First-principles data

formula  space group  case  functional  remark  result
diamond cubic silicon  Fd-3m  N–Au complex (N_Si–Au_Si), total spin moment of 1 μB in the +1 charge state and 2 μB in the 0 charge state  r2SCAN  the spin is unsure; the carrier changes its orbital on the way; such barriers missed their lab check, and real ones can be far lower  Marcus electron-capture barrier, q = +1 1.75 eV; nonradiative hole capture barrier in the Marcus approximation, charge state 0 before capture 0.00 eV
Al(C2H5)3 adsorbed on the CH2CHCH2-precovered (2.2 nm⁻²), Al/Co-terminated CoAl(110) surface  -  A = 0.91 nm²  r2SCAN+rVV10//rev-vdW-DF2  the same calculation in rev-vdW-DF2 missed its lab check on clean surfaces; an adsorbed state may be short-lived; the slab's lower magnetic state isn't used  binding energy to the surface (negative if bound) -1.26 eV; change in adsorption energy relative to the clean surface (positive = weaker binding) 0.63 eV
polar orthorhombic (Pca21) ZrO2 with Al on 6.25% of the cation sites and W on 3.12% of the cation sites  -  no applied stress, one quasirandom Zr29Al2WO64 supercell, single-domain homogeneous reversal, Pbcm-mediated, O crossing from one side of the cation planes to the other  r2SCAN+rVV10  -  transition-state cell volume normalised by the number of cation sites 32.63 Å^3; calculated E_gap (at the transition state) 2.91 eV
shorted capacitor with a tetragonal BaTiO3 (001) ferroelectric layer (P4mm) on SrRuO3(001) and under SrMoO3(001), each electrode SrO-terminated at the film  -  17 cation planes thick, ending in TiO2, cubic perovskite SrRuO3 and cubic perovskite SrMoO3 strained to fit the film, abrupt single-domain model, polarized away from the top interface, at the interface that the polarization points away from  r2SCAN+rVV10  not checked against measurements  density of atomic contacts across the interface between film-side Ti and electrode-side O 6.4 per nm²; smallest interatomic separation between film-side Ti and electrode-side O 2.04 Å; mean contact distance between the film's titanium and the electrode's oxygen atoms 2.04 Å; density of atomic contacts across the interface between film-side O and electrode-side Sr 25.4 per nm²; smallest interatomic separation between film-side O and electrode-side Sr 2.64 Å; mean contact distance between the film's oxygen and the electrode's strontium atoms 2.64 Å